Formula; Symmetry; System; Method; Remark; Result
CF3C(O)CHC(CF)O* → CF2C(O)CHC(CF)O* + F* step on a θ-CuAl2(101) slab with mixed Al/Cu termination; -; -; harmonic transition-state theory on optB88-vdW//rev-vdW-DF2; the same calculation in rev-vdW-DF2 missed its lab check on barriers; "log10 of the forward rate constant in s⁻¹ (200 °C) 7.0; log10 of the forward rate constant in s⁻¹ (300 °C) 8.0; log10 of the forward rate constant in s⁻¹ (400 °C) 8.7; log10 of the backward rate constant in s⁻¹ (300 °C, per site at unit coverages) 0.6"
Zr-doped layered hexagonal ZnO with charge-compensating cation vacancies (Zr on 4.17%, vacancies on 4.17% of cation sites), layers held flat; -; zero stress, one Zn44Zr2O48 special quasirandom structure (SQS); LDA; not checked against measurements; "lattice constant a 3.383 Å; lattice constant c 4.429 Å"
Rh(111) (clean surface); -; ordered monolayer of the phosphonic acid C6H6F9O3P (R-PO(OH)2 → RPO3H* + ½ H2, R = 1H,1H,2H,2H-perfluorohexyl), 2.68 molecules per square nanometre, with 1 in the computational cell; rev-vdW-DF2; "this kind of calculation missed its lab check; such changes were mostly too negative"; change in work function on coating -0.09 eV
single Sn vacancy in a freestanding 1T-SnSe2 monolayer; -; -; HSE06; "the same atoms are lower as another defect; such values missed their lab check"; "transition level above valence band (+2/0) 0.60 eV; transition level below conduction band (+2/0) 0.92 eV; transition level relative to the vacuum level (+2/0) -5.97 eV"
bare wurtzite ZnO(10-10); -; "C atom (in C3H7O; bonded to 3 H and C; one of 2 alike) of the adsorbed product of the step Ti(OiPr)4 → Ti(OiPr)3* + OiPr*, coverage 0.75 per nm²"; PBEsol ΔSCF on r2SCAN+rVV10 geometries; "its lab check passed, but had no case like this; the product may have lower forms"; core-level C 1s binding energy (from the vacuum level of the adsorbate-free surface, calibrated to one measured line) 289.81 eV
Nd/Ta co-substituted anatase TiO2 with 1 Nd and 1 Ta on the Ti sublattice per 8 f.u.; -; space group P1, fully optimized lattice, most stable atomic arrangement found, axes referred to ideal anatase with a ≤ b; LDA; "the same calculation in r2SCAN+rVV10 missed its lab check; the cell is polar, so this may be a frozen ferroelectric's response"; "soft-mode share of the ionic permittivity along a 0.17; soft-mode share of the ionic permittivity along c 0.12"
C; Fd-3m; Be on C's site next to S on C's site, charge 0, atom: S with 3 C at 1.70 to 1.71 Å and 1 Be at 1.76 Å, part of the defect; HSE06 ΔSCF on r2SCAN geometries; "such values missed their lab check, which had only other elements; one k-point can split like atoms by about 0.3 eV"; core-level S 2p binding-energy shift (relative to S on C's site at charge +2) -3.71 eV
HfO2/SiO2 dielectric stack on the (001) surface of Si0.75Ge0.25 constrained in plane to the Si lattice constant; -; "O atom (bonded to 2 Si at 1.61 to 1.65 Å with an angle of 138°; 4.7 Å from the defect's centre; 1.0 Å into the amorphous SiO2 from the Si0.75Ge0.25/SiO2 interface at the channel's upper face) at an O vacancy with added 2 F (charge 0; 0.2 Å into the Si0.75Ge0.25 from the Si0.75Ge0.25/SiO2 interface at the channel's upper face) in a stack"; HSE06 ΔSCF; "atoms' shifts narrowly missed their lab check; one small model of the interface; the alloy is an ordered stand-in"; core-level O 1s binding-energy shift (relative to the same atom without the defect) -0.25 eV
H-terminated Ge(111) (one H per surface Ge atom); -; ordered monolayer of the alkene C12H7F17 (Ge-H* + R-CH=CH2 → Ge-CH2CH2R*, R = 1H,1H,2H,2H-perfluorodecyl), 2.41 molecules per square nanometre, with 1 in the computational cell; optB88-vdW on rev-vdW-DF2 geometries; "this kind of calculation missed its lab check; such changes were mostly too negative"; change in work function on coating (the step in the vacuum level, with no band bending) -0.07 eV
gas-phase dissociative electron attachment e⁻ + BH(iPr)2 → B(iPr)2 + H⁻; -; -; PBE0-D3(BJ)//ωB97X-D3(BJ); not checked against measurements; thermochemical threshold energy at 0 K 3.65 eV
the gas-phase ligand exchange SiH2ClCH3 + AlH3 → SiH3Cl + AlH2(CH3); -; -; r2SCAN-D4//ωB97X-D3(BJ); not checked against measurements; activation enthalpy at 298 K (from separated reactants, singlet path) 60.8 kJ/mol
rutile SnO2; P42/mnm; Ag on Sn's site, charge -1, spin 1, about D2h symmetry, nucleus: O with 2 Sn at 2.02 Å and 1 Ag at 2.12 Å, 2.12 Å from the atom with the most spin, mean of 2 alike; r2SCAN on HSE06 geometries; -; "quadrupole coupling eQVzz/h of ¹⁷O 7.25 MHz; net spin on the atom (in its Voronoi cell) 0.148 electrons"
w-Al0.67Sc0.33N:Y with Y at 16.7% of cation sites; -; (0001) film, -3% biaxial strain, Al24Sc16Y8N48 SQS cell, homogeneous polarization switching via the h-BN-like structure; r2SCAN+rVV10; not checked against measurements; "switching barrier 328.6 meV per formula unit; energy of the reversed state relative to the start, with the dopants left in place -0.6 meV per formula unit"
the reaction (CH3)2NNH2* → N(CH3)2* + NH2* on Ru(0001) precovered with 9.8 NH per nm²; -; 1.02 nm² cell; optB88-vdW//rev-vdW-DF2; "the same calculation in rev-vdW-DF2 missed its lab check on clean surfaces' barriers; the layer rearranges into a higher form than its reference, and a lower one may exist; any barrier to entering the layer is left out"; energy of the transition state relative to the gas-phase reactant -0.06 eV
Si–O bond cleavage in the low-k organosilicate cluster model Si(CH3)(OH)2–OSi(OH)3 by HF with HCl in aqueous solution; -; associative route in 1 M pre-associated etchant with 3 extra explicit solvent waters; PBE0-D3(BJ)/SMD//B3LYP-D4; "this method missed its lab check; in ωB97M-V/SMD it lies below a neighboring minimum, so is no barrier from that side"; Gibbs energy of the third transition state relative to the separated reactants (Si-O breaks and H transfer, 25 °C) 40.8 kJ/mol
the gas-phase reaction Ag(hfac)(NCMe) → Ag(hfac) + MeCN; -; NCMe: acetonitrile, hfac: hexafluoroacetylacetonato; ωB97M-V//PBE0-D3(BJ); not checked against measurements; "Gibbs energy of reaction at 500 K and 1 bar 24 kJ/mol; Gibbs energy of reaction at 700 K and 1 bar -5 kJ/mol"